Simulation summary

[RPBE on r2SCAN geometries] Ta2C [P-3m1], dissolved Ru, rich limits set by the pure elements or spontaneous vacancies, ignoring other compounds (remark: the same calculation in r2SCAN missed its lab check; this route is in doubt): equilibrium activation energy of diffusion by Ta vacancies, from its most stable site (Ta-rich) = 7.58 eV, equilibrium activation energy of diffusion by Ta vacancies, from its most stable site (C-rich) = 6.59 eV